[scalar-relativistic LDA] Se–I pair (neutral atoms, isolated), head-on impact, CM-frame energies, lowest electronic state obtained (remark: not checked against measurements): distance of closest approach at 1000 eV = 0.675 Å, distance of closest approach at 3000 eV = 0.4754 Å
[r2SCAN+rVV10] an N dangling bond (backed by two Si and one Ga) near the interface of Si3N4 on the polar faces of GaN, 1.5 Å into the amorphous Si3N4 from interface 1, the Ga face, (0001), of GaN against Si3N4, total charge 0, reaction: N-H + H′2 → N-H′ + HH′ (remark: one path at one site in one model; not checked against measurements): relative energy of the initial configuration (zero: neutral passivated defect alone + gaseous H2) = 0.70 eV, relative energy of the transition structure (zero: neutral passivated defect alone + gaseous H2) = 2.15 eV, final-state energy EFS measured from the neutral passivated site and gas-phase H2 at infinite separation = 0.70 eV
[rev-vdW-DF2] Ag_Co in CoSi(100) (Co/Si-terminated, site depth 4.3 Å): Δz of Ag from the topmost clean-surface atoms (positive outward) = -4.32 Å, off-site displacement of Ag = 0.03 Å, shortest d(Ag–Si) = 2.47 Å, shortest d(Ag–Co) = 2.69 Å, Bader charge on Ag = -0.47 e, maximum displacement of the host atoms = 0.21 Å
[LDA] wz-GaN with a cation-site Sc concentration of 16.7%, (0001) thin film under -3% biaxial strain, one quasirandom Ga40Sc8N48 supercell (remark: not checked against measurements): √(C33^D/ρ) = 8.07 km/s
[ωB97X-D3(BJ)] transition state for the insertion reaction SnCl4 + SiCl2 → Sn(SiCl3)Cl3 in the gas phase, singlet pathway: r(Sn–Cl) for the bond being broken = 2.41 Å, Sn-Cl Mayer bond order (breaking bond) = 0.73, Sn-Si distance (forming bond) = 2.74 Å, Mayer's bond order for the nascent tin-silicon bond = 0.57, Si-Cl distance (forming bond) = 2.72 Å, Mayer's bond order for the nascent silicon-chlorine bond = 0.38
[ωB97M-V/C-PCM//B3LYP-D4] the aqueous cleavage of the Si-H bond of SiH(SiH3)2-H (a cluster model of silicon) by acid hydrolysis with H3O⁺, 3 further explicit waters, etchant at 1 mol/L, direct path with no adduct (remark: this method missed its lab check; probably too high, as the hydronium must stay beside the bond): Δ‡G at 25 °C (greatest increase from the reactants or any preceding local minimum) = 138.7 kJ/mol, decadic logarithm of the Eyring–Polanyi rate per bond in s⁻¹ at 25 °C with etchant at 1 mol dm⁻³ = -11.5
[r2SCAN+rVV10//rev-vdW-DF2] WBr4(ads) on W(110) (remark: the same calculation in rev-vdW-DF2 missed its lab check; some starts fell apart, so it may be short-lived): chemisorption or physisorption energy (negative if bound) = -6.17 eV, formation energy (reference species: W(s), HBr(g), H2(g)) = -6.56 eV
[r2SCAN with HSE06 band edges] YAl3N4 [Cm, #8], boron substitutional on nitrogen, ordered alloy, 2a site coordinated by 2 Al and 2 Y at an average distance of 1.99 Å: most positive stable charge = 5 e, lowest stable net charge = -1 e
[rev-vdW-DF2] atomic O on the Si-terminated tetragonal WSi2(112) surface, the most weakly bound atom of an adsorbed layer of 9.7 O atoms/nm² (8 per cell), with the others left on the surface, most stable site (remark: the layer reconstructs the surface, and other reconstructions may be lower): smallest of the three oxygen vibration frequencies in the rigid-lattice approximation = 252 1/cm, O vibrational frequency (second highest of three modes, frozen lattice) = 585 1/cm, O vibrational frequency (highest of three modes, frozen lattice) = 637 1/cm
[r2SCAN on r2SCAN+rVV10 geometries] Ge(100)-(2×1), with one H on each dimer atom, surface Ge atom (bonded to H and 3 Ge; level with the surface's top heavy atom; one of 8 alike): Bader charge on Ge in the ground state = 0.30 e, Bader charge of Ge with the core hole (hole charge included) = 0.00 e
[rev-vdW-DF2] elementary step C2H2_ad → 2 CH_ad on Si-terminated NiSi2(111) (remark: this method missed its lab check; a much lower path may exist): reaction barrier measured from the adsorbed reactant = 2.08 eV, ETS − E(gas-phase reactant) = 0.17 eV
[HSE06 ΔSCF on r2SCAN geometries] GaP (gallium phosphide), phosphorus self-interstitial, charge -1, atom: Ga with 4 P at 2.25 to 2.38 Å, 2.2 Å from the defect (remark: such values missed their lab check, which had only other elements): Ga 2p core-level shift (CLS) referenced to the ideal bulk crystal = -0.66 eV